Calculated properties

r2SCAN predicts that the (10-11) face of MgZn2-type DyOs2 (outermost layer a half-occupied layer of Os, subsurface DyOs) has an electron work function of 3.32 eV.
HSE06 gives the (1 1 0) face of inverse spinel NiGa2O4 [Imma] (outermost layer a half-occupied layer of Ga, subsurface NiGaO4, from the bulk band edges) a valence band maximum below the vacuum level of 6.66 eV.
HSE06 gives an O vacancy (V_{O}) in grossite (CaAl4O7) (4e site (0, 0.47, 0.25)) (remark: further charges may be stable) a transition level ε(2+/0) measured from the VBM of 3.33 eV and a transition level ε(2+/0) measured down from the CBM of 2.50 eV.
r2SCAN with HSE06 band edges predicts that F on O's site in brannerite-type ZnV2O6 [C2/m] (site 4i at 0.35 0 0.89) has a ZPL position for hole capture by a center of charge 0 of 2.37 eV, an E_rel (h⁺ capture at q = 0) of 0.46 eV, a mean energy of the phonons coupled to hole capture by a centre of charge 0 of 93 meV, a lower bound to the Huang-Rhys S factor for hole capture at a centre in charge state 0 of 4.9, a classical hole capture barrier from the configuration coordinate diagram (initial charge 0) of 2.01 eV and a luminescence peak if a centre of charge 0 captures a hole radiatively of 1.91 eV.
r2SCAN with HSE06 band edges predicts that an As vacancy (V_{As}) in As1 F1 Hg2 O4 [C2/c] (remark: further charges may be stable) has a number of unpaired electrons (q = +3) of 0.00, a number of unpaired electrons (q = +2) of 1, a number of unpaired electrons (q = 0) of 1, a number of unpaired electrons (q = -1) of 0.00 and a number of unpaired electrons (q = -2) of 1.
r2SCAN with HSE06 band edges gives a Nb-on-Zr antisite (Nb_{Zr}) in Nb2 O8 Zn1 Zr1 [P2] a 300 K emission peak width (FWHM) for capture of a VBM hole by the 0 charge state of 0.56 eV.
HSE06 predicts that Mg on Al's site next to N on O's site in θ-Al2O3 [C2/m] (remark: shallow levels aren't counted) has a most negative stable charge state of -2 e.
r2SCAN+rVV10 predicts that the (10-12) surface of BaMg5Bi4 [P-3m1] (ending in Mg over Mg and Bi) has a mean of the two principal surface stresses (tension positive) of 0.4 N/m.